Computed values

TiNi₆Ge (space group P4/mmm), (113) surface, nonmagnetic calculation by r2SCAN meta-GGA => surface energy 2.30 J m⁻²
MoSi2-type Zr2Pd (space group I4/mmm), (103) surface by r2SCAN+rVV10 => surface energy 1.84 J m⁻²
ZnGeTeO6 (space group P321), (10-12) surface by r2SCAN meta-GGA => surface energy 1.03 J m⁻²
NbWB (space group Cmcm), (101) surface by r2SCAN meta-GGA => surface energy 3.30 J m⁻²
ordered Cd₀.₂Zn₀.₈Se (space group I4̄m2), (100) surface by r2SCAN meta-GGA => surface energy 0.40 J m⁻²
Sc3Bi2Se (space group Fddd), (102) surface by r2SCAN+rVV10 => surface energy 0.74 J m⁻²
GeTe2 (space group P-3m1), (11-21) surface by r2SCAN+rVV10 => surface energy 0.39 J m⁻²
NaAg₇Cr₈Hf₈S₃₂ (space group Fmm2), (111) surface by r2SCAN meta-GGA (remark: perhaps lowered by a distortion) => surface energy 0.78 J m⁻²
La7Cu16InO32 (space group C2), (100) surface by r2SCAN meta-GGA => surface energy 1.19 J m⁻²
Ti₂Ge (space group I4/mcm), (211) surface by r2SCAN meta-GGA => surface energy 2.01 J m⁻²
Sr₂BeO₃ (space group Cmce), (010) surface by r2SCAN+rVV10 => surface energy 0.87 J m⁻²
SrZnFe(PO₄)₂ (space group P1̄), (11̄1) surface by r2SCAN meta-GGA => surface energy 0.53 J m⁻²
paraelectric SbSI (space group Pnma), (001) surface by r2SCAN+rVV10 => surface energy 0.27 J m⁻²
ZnTaO₃ (space group P1̄), (112) surface by r2SCAN meta-GGA => surface energy 0.56 J m⁻²
In₅As₃Se₃ (space group Cm), (010) surface by r2SCAN meta-GGA => surface energy 0.50 J m⁻²
SmTiCo₁₁ (space group Imm2), (101) surface by r2SCAN meta-GGA => surface energy 2.17 J m⁻²
Ag₂BeSiSe₄ (space group I4̄), (121) surface by r2SCAN meta-GGA => surface energy 0.41 J m⁻²
CaFePH (space group P4/nmm), (103) surface by r2SCAN meta-GGA => surface energy 1.12 J m⁻²
TaNb5C4 (space group C2/m), (11-2) surface by r2SCAN meta-GGA => surface energy 2.17 J m⁻²
Cu₂ZnGeTeS₃ (space group Cm), (001) surface by r2SCAN+rVV10 => surface energy 0.58 J m⁻²
Th₂NiP₂ (space group P6₃/mmc), (112̄8) surface, nonmagnetic calculation by r2SCAN meta-GGA => surface energy 1.56 J m⁻²
ScRuGe (space group P6̄2m), (0001) surface by r2SCAN+rVV10 => surface energy 2.27 J m⁻²
Mo₄N₃ (space group Imm2), (110) surface by r2SCAN meta-GGA => surface energy 2.53 J m⁻²
Lu₂PdO₄ (space group Cmce), (010) surface by r2SCAN meta-GGA => surface energy 1.58 J m⁻²